{"formula": "Ti4Pd", "sg": "I4/mmm", "case": "(101) surface, 9.1 Å film", "xc": "HSE", "remark": "doubtful: it includes the strain energy of another functional's geometry", "γ_surf [J/m^2]": 2.00}
{"formula": "SbSc2Te", "sg": "R-3m", "case": "(11-20) facet, film 8.2 angstroms in thickness", "xc": "GGA-PBEsol", "γ_surf [J/m^2]": 0.97}